orthorhombic AlBN2 (space group No. 38) by r2SCAN+rVV10 → calculated direct band gap 3.037 eV
Ti2AgCu3Al2 (space group Pm), -4.5% biaxial strain in the (010) plane by DFT (PBE) → V/N 14 A^3/atom
D022 NbGa3 by DFT (PBEsol) → min. optical phonon freq. at Γ (imag. as negative) 96.98 cm^-1
orthorhombic GeSnO3 (space group No. 38) by GW (G0W0@PBE) → calculated band-gap energy 2.3 eV
rhombohedral MgSnS3 (space group No. 160) by rev-vdW-DF2 → V/N 21 A^3/atom
monoclinic Na2VAlO4 (space group No. 12), spins alternating (010) planes by r2SCAN meta-GGA (remark: doubtful: it includes the strain energy of another functional's geometry) → total energy referenced to the ferromagnetically initialised calculation -0.12 meV per V atom
Ba2NbPbO6 (space group P4/mmm) by MACE-MPA-0 (machine-learned potential) (remark: without LO-TO splitting) → maximum zone-center phonon frequency (no LO-TO splitting) 621 cm^-1
Co2PdNi2 (space group R-3m), at 20 GPa by DFT (PBE) → calculated band-gap energy 0.0 eV
orthorhombic CuSiO3 (copper metasilicate) (space group No. 31), at 1.5 GPa by PBE+D3(BJ) → unit cell dimension a 2.841 angstrom, lattice parameter b 4.319 angstrom, c-axis lattice parameter 9.520 angstrom, ρ_calc 3.971 g/cm^3, ⟨d_NN⟩ 1.664 angstrom, distance from copper to the closest atom in its first coordination shell 1.802 angstrom
trigonal YScAlN3 (space group No. 156) by r2SCAN meta-GGA → calculated band-gap energy 0.7 eV
trigonal CaCd2As2 (space group No. 164), -1.5% biaxial strain in the (0001) plane by DFT (PBE) → strain energy per atom 4.508 meV atom⁻¹, mean biaxial stress (tension positive) -1.828 GPa
trigonal PbCd2SSe2 (space group No. 164) by AM05 → elastic constant C44 31.90 GPa, Poisson's ratio (Voigt–Reuss–Hill average) 0.317, polycrystalline longitudinal sound velocity 3.713 km/s, polycrystalline transverse sound velocity 1.921 km/s, Θ_D (elastic) 223.7 K
monoclinic hafnium oxide (space group No. 14) by HSEsol → calculated band-gap energy 5.5 eV; vs measured: band gap 5.8 eV (monoclinic)
orthorhombic Si7C3Ge4 (space group No. 44), at 10 GPa by PET-OMAD-S (machine-learned potential) → V/N 15 A^3/atom
willemite-II silicon nitride by HSE06@PBE → calculated band-gap energy 5.6 eV; vs measured: Si3N4 (amorphous): band gap 5.0 eV (stoichiometric)
GaAlNAs (space group P3m1), -1% biaxial strain in the (0001) plane by PET-MAD-S 1.6 (machine-learned potential) → V/N 16 A^3/atom